Computed values

r2SCAN on r2SCAN+rVV10 geometries gives a C atom (in C8H21HfN2O; bonded to 3 H and C; one of 4 alike) of the adsorbed product of the step O-Hf(NEt2)3* + H2O → O-Hf(NEt2)2(OH)* + HNEt2 (earlier: Hf(NEt2)4 binds at O-H and loses NEt2 as HNEt2) on hydroxylated monoclinic HfO2(-111) surface (2.3 terminal OH/nm², 2.3 bridging OH/nm²) (coverage 0.76 per nm²) (remark: the product may have lower forms) a ground-state q_Bader(C) of 0.09 e, a Bader atomic charge q(C) in the core-hole final state, hole charge counted of -1.08 e, a ΔN_Bader of the adsorbate (core-hole state minus ground state, overestimates charge transfer) of 0.11 and a spread of the C 1s initial-state shifts across like atoms (highest minus lowest) of 0.21 eV.

r2SCAN predicts that a defect pair of a C-on-Si antisite defect and an O substitutional on C in 4H-silicon carbide (P63mc) (4H polytype, charge +2, on the Si site with 4 C at 1.88 to 1.89 Å and the C site with 4 Si at 1.88 to 1.90 Å) has a Bader charge on a single C atom at 1.4 Å from the defect centre of 0.01 e, an average net Bader charge of 3 carbon atoms at a distance of 2.1 Å from the defect centre of -1.80 e, an average net Bader charge of 3 silicon atoms at a distance of 2.5 Å from the defect centre of 2.81 e, an average net Bader charge of 2 carbon atoms at a distance of 3.2 Å from the defect centre of -2.71 e, an average net Bader charge of 2 carbon atoms at a distance of 3.7 Å from the defect centre of -2.73 e and an average net Bader charge of 3 silicon atoms at a distance of 3.9 Å from the defect centre of 2.71 e.

r2SCAN on r2SCAN+rVV10 geometries gives a C atom (in C8H19MoN2; bonded to 3 H and C; one of 6 alike) of the adsorbed product of the step O-Mo(NtBu)2(NMe2)* → O-MoH(NtBu)2* + MeN=CH2 (earlier: Mo(NtBu)2(NMe2)2 binds at O-H and loses NMe2 as HNMe2) on α-cristobalite SiO2(101) with 4.9 single silanols per nm² (coverage 0.61 per nm²) (remark: the product may have lower forms) a ground-state q_Bader(C) of 0.05 e, a Bader atomic charge q(C) in the core-hole final state, hole charge counted of -1.08 e, a ΔN_Bader of the adsorbate (core-hole state minus ground state, overestimates charge transfer) of 0.09 and a spread of the C 1s initial-state shifts across like atoms (highest minus lowest) of 0.36 eV.

r2SCAN on r2SCAN+rVV10 geometries predicts that a C atom (in C3H9OSi; bonded to 3 H and Si; one of 3 alike) of reacted SiMe3(OMe) (split into C3H9OSi (on Al and Ru) and CH3 (on Al and Ru)) on clean RuAl(110) (coverage 1.00 per nm²) (remark: other products may be lower; the hole is probably overscreened in this small cell) has a Bader atomic charge q(C) in the core-hole final state, hole charge counted of -1.46 e and a ΔN_Bader of the adsorbate (core-hole state minus ground state, overestimates charge transfer) of 0.35.

r2SCAN on r2SCAN+rVV10 geometries predicts that a C atom (bonded to O and S, and to Si of the surface) of intact adsorbed COS on bare NiSi(010), in the setting Pnma, whose b is the shortest axis (coverage 0.89 per nm²) (remark: the thin slab distorts; the surface is metastable, as it has a lower form) has a ground-state q_Bader(C) of 0.00 e, a Bader atomic charge q(C) in the core-hole final state, hole charge counted of -0.75 e and a ΔN_Bader of the adsorbate (core-hole state minus ground state, overestimates charge transfer) of 1.10.

r2SCAN on r2SCAN+rVV10 geometries predicts that a C atom (bonded to H and 2 C, and to Ir of the surface; C-C 1.42 to 1.49 Å, C-surface Ir 2.23 Å) of intact adsorbed pyrrole on Ir(111), with a quarter layer of O in fcc hollows (2×2) (coverage 0.98 per nm²) (remark: a bond of the surface opens) has a ground-state q_Bader(C) of -0.10 e, a Bader atomic charge q(C) in the core-hole final state, hole charge counted of -1.15 e and a ΔN_Bader of the adsorbate (core-hole state minus ground state, overestimates charge transfer) of 0.86.

r2SCAN on r2SCAN+rVV10 geometries predicts that a C atom (bonded to 2 N, and to Al of the surface) of intact adsorbed 1,3-dimethylimidazol-2-ylidene on amorphous Al2O3 bearing 7.2 OH groups per square nanometer (coverage 0.90 per nm²) (remark: one small patch, and a learned potential made the glass; the surface is metastable, as it has a lower form) has a ground-state q_Bader(C) of 0.63 e, a Bader atomic charge q(C) in the core-hole final state, hole charge counted of -0.17 e and a ΔN_Bader of the adsorbate (core-hole state minus ground state, overestimates charge transfer) of 0.13.

r2SCAN on r2SCAN+rVV10 geometries gives a C atom (bonded to 2 H and 2 C; C-C 1.53 Å; one of 4 alike) of gaseous (1,5-cyclooctadiene)(ethylcyclopentadienyl)iridium (Ir(EtCp)(cod)) (isolated molecule) a ground-state q_Bader(C) of 0.08 e, a Bader atomic charge q(C) in the core-hole final state, hole charge counted of -1.04 e and a spread of the C 1s initial-state shifts across like atoms (highest minus lowest) of 0.06 eV.

r2SCAN on r2SCAN+rVV10 geometries gives a C atom (in C4H9S; bonded to 2 H, C and S) of reacted BuSH (split into C4H9S (on Rh) and H (on Rh)) on bare Rh(111) slab (coverage 1.01 per nm²) (remark: other products may be lower) a ground-state q_Bader(C) of -0.10 e, a Bader atomic charge q(C) in the core-hole final state, hole charge counted of -1.06 e and a ΔN_Bader of the adsorbate (core-hole state minus ground state, overestimates charge transfer) of 0.71.

r2SCAN predicts that carbon substituting for nickel at an off-centre position in cubic nickel monoaluminide (NiAl) (Pm-3m) (CsCl type structure, 108-site supercell) (remark: the lone C has another site of nearly the same energy) has a Bader charge on C of -2.41 e, a minimum C-Ni distance of 1.94 Å, a C off-site displacement of 1.14 Å, a C coordination number (CN) of 5, a defect relaxation volume of 2.4 Å^3 and a minimum eigenvalue of the force-dipole tensor of 2.2 eV.

r2SCAN on r2SCAN+rVV10 geometries gives a C atom (in C3H9Si; bonded to 3 H and Si; one of 3 alike) of the adsorbed product of the step O-H* + SiMe3(NMe2) → O-SiMe3* + HNMe2 on hydroxylated MgO(111), with 13.1 bridging OH per nm² (coverage 1.09 per nm²) (remark: the product may have lower forms) a ground-state q_Bader(C) of -0.70 e, a Bader atomic charge q(C) in the core-hole final state, hole charge counted of -1.38 e and a ΔN_Bader of the adsorbate (core-hole state minus ground state, overestimates charge transfer) of 0.11.

r2SCAN on r2SCAN+rVV10 geometries predicts that a C atom (bonded to 3 H and Al; one of 2 alike) of intact adsorbed AlMe3 on clean CoSi2(111) surface with Si–Co–Si trilayer termination (coverage 0.91 per nm²) (remark: at best metastable, as a reacted form is lower) has a ground-state q_Bader(C) of -0.68 e, a Bader atomic charge q(C) in the core-hole final state, hole charge counted of -1.35 e and a ΔN_Bader of the adsorbate (core-hole state minus ground state, overestimates charge transfer) of 0.35.